Computed values

crystal, symmetry, system, method, remark, result
bare β-Ga2O3(010), -, "surface Ga atom (bonded to 3 O, and to C of the adsorbate; 0.1 Å above the adsorbate-free surface's top heavy atom) beside intact adsorbed acetylacetone (enol), coverage 0.73 per nm²", PBEsol ΔSCF on r2SCAN+rVV10 geometries, "its lab check passed, but had no case like this; the surface is metastable, as it has a lower form; its calibration, in a metal, may not carry over; at best metastable, as a reacted form is lower; a bond of the surface opens", "Ga 2p3/2 core ionization energy (relative to the vacuum level of the surface with no adsorbate, calibrated using one experimental peak) 1122.61 eV"
hydroxylated rutile-SnO2(110) carrying 4.7 terminal OH nm⁻² and 4.7 bridging OH nm⁻², -, "reaction O-H* + Sn(hmds)2 → O-Sn(hmds)* + SiMe3(NHSiMe3) (first ligand exchange; hmds = bis(trimethylsilyl)amido), 1.29 nm² cell", rev-vdW-DF2//r2SCAN+rVV10, "r2SCAN+rVV10 missed its lab check on barriers; other bonds change too; sensitive to the slab's thickness; the path ends above the lowest product, and the step's own rise may be far lower", "ΔE‡_overall, largest rise from any state to a subsequent one, desorption step included 0.83 eV"
wurtzite gallium(III) nitride, P6_3mc, "calcium–phosphorus complex (Ca_Ga–P_N), net spin 0 μB at charge +1 and 1 μB at charge 0, in a metastable form at charge +1", HSE06, "it has rearranged away from the named sites; the carrier changes its orbital on the way; one vibration describes it poorly; from an extrapolated curve; such barriers missed their lab check, and real ones can be far lower", "classical activation energy for electron capture at charge +1, from the CC diagram 0.07 eV; classical barrier for hole capture at charge state 0 (configuration-coordinate diagram) 0.35 eV"
Cr at the (20-21)[1-210] symmetric tilt grain boundary of hcp Ru, -, "substituting for Ru 3.5 Å from the boundary plane, one solute atom per 0.72 nm²", r2SCAN, this method missed its lab check, E_seg relative to a substitutional site in bulk Ru (negative if bound) 0.00 eV
atomic Cl on the Rh(111) surface, -, "1.8 Cl atoms/nm², most stable site", rev-vdW-DF2, -, largest host-lattice atomic displacement u_max 0.06 Å; host deformation energy 0.09 eV
a shorted capacitor of wurtzite Al0.86Sc0.14N (0001) between Mo-ended MoN(0001) electrodes, -, "8 cation planes thick, ordered alloy with zigzag chains of the rarer cation, NiAs-type MoN strained to fit the film, abrupt single-domain model, planes counted from the interface that the polarization points away from", r2SCAN+rVV10, not checked against measurements, mean cation Bader charge q_Bader in cation plane 1 2.30 e; mean cation Bader charge q_Bader in cation plane 2 2.32 e; mean cation Bader charge q_Bader in cation plane 3 2.32 e; mean cation Bader charge q_Bader in cation plane 4 2.32 e; mean cation Bader charge q_Bader in cation plane 5 2.32 e; mean cation Bader charge q_Bader in cation plane 6 2.32 e
clean (111) surface of palladium, -, "N atom (bonded to 2 C and Hf, and to Pd of the surface; one of 2 alike) of intact adsorbed Hf(NMe2)4, coverage 0.95 per nm²", r2SCAN on r2SCAN+rVV10 geometries, -, "initial-state Bader charge of N (no core hole) -1.13 e; final-state Bader charge of N, including the core-hole charge -1.16 e; number of electrons gained by the adsorbate on core-hole formation from Bader analysis, which overestimates the charge transfer 0.71"
gas-phase abstraction reaction of SiH(CH3)3 with NH2 to give Si(CH3)3 and NH3, -, -, r2SCAN-D4//ωB97X-D3(BJ), the same calculation in ωB97M-V missed its lab check on activation energies, ΔH‡(298 K) relative to separated reactants on the doublet surface 0.2 kJ mol⁻¹
the reaction SiI2OCH(CH3)2* → SiIOCH(CH3)2* + I* on Si/Ti-terminated C54-TiSi2(131) (axes a < b < c), -, -, optB88-vdW//rev-vdW-DF2, not checked against measurements, energy of reaction with all species adsorbed separately -1.07 eV
(101) surface of α-cristobalite (SiO2) with 4.9 Cl nm⁻², -, "recoil ejection of SiCl from the surface, kick along the outward normal to the group SiCl as a whole, which has 3 Si-O bonds to the surface and whose Si lies 1.88 Å below the highest atom, 1.63 nm² cell at 0 K", r2SCAN molecular dynamics, not checked against measurements; it's so stretched that it may come apart, "estimated outward translational kinetic energy of emitted SiCl far from the surface, given a recoil of 39.05 eV 15.88 eV"
perovskite SrTiO3 with 2 Ba for Sr and 2 Hf for Ti in 8 formula units, -, "one quasi-random cell, stress-free, space group Cc, pseudocubic axes a ≤ b ≤ c", r2SCAN+rVV10, not checked against measurements; omits the quantum motion that keeps real SrTiO3 non-polar; includes local shifts around the defects, avg. Ti polar shift ∥ a 0.060 Å; site-averaged Ti polar displacement δb 0.060 Å; mean polar off-centring of titanium along the c axis 0.130 Å
O vacancy near an interface of the Hf0.5Zr0.5O2/SiO2/Si(001) stack, -, "0.2 Å into the Si from interface 4, the lower (001) face of Si against SiO2, at a site bonded to 2 Si", HSE06, one site in one model, net magnetic moment (spin only) in charge state -2 0.00 μ_B; R_min(Si-Si) across the vacancy (charge -2) 5.69 Å
the gas-phase oxidative addition Ir(EtCp)(CO) + CH3CH2I → Ir(C2H5)(EtCp)I(CO), -, -, transition-state theory with Eckart tunneling on ωB97M-V//ωB97X-D3(BJ), "this method missed its lab check on rates; needs a change of spin, so may be far slower; overstated, as the saddle lies below the reactants; may be far slower at low pressure; a path in another spin may be far faster; strong spin-orbit coupling is left out; backside and radical paths weren't searched", "log₁₀ reaction probability per collision (100 °C, singlet surface, high-pressure limit) -3.3; log₁₀ reaction probability per collision (200 °C, singlet surface, high-pressure limit) -4.1; log₁₀ reaction probability per collision (300 °C, singlet surface, high-pressure limit) -4.6; log₁₀ reaction probability per collision (400 °C, singlet surface, high-pressure limit) -4.9"
3C-silicon carbide, F-43m, "potassium on the silicon site, charge +1, 2 unpaired electrons", r2SCAN + T-matrix, not checked against measurements; the defect's scattering is probably a little low; a charged defect's resonance can depend on the cell's size; leaves out scattering by the defect's spin or reorientation, lowest phonon scattering resonance frequency (sharp or broad) from phase-shift analysis 4.7 THz
Langmuir–Hinshelwood reaction between Mo(NH2)Br4* and H* giving Mo(NH2)Br3* and HBr* on Mo/N-terminated beta-Mo2N(001), -, -, rev-vdW-DF2, "this method missed its lab check; the path's real top is probably higher; only an estimate, as no saddle converged", E_act vs. separately adsorbed reactants 2.34 eV
tantalum mononitride, P-62m, "potassium on the tantalum site, the lowest of the inequivalent sites, rich limits set by the pure elements or spontaneous vacancies, ignoring other compounds", PBEsol on r2SCAN geometries, not checked against measurements; may not be converged with the cell's size, dissolution energy of K from bulk K (Ta-rich) 4.98 eV; dissolution energy of K from bulk K (N-rich) 2.29 eV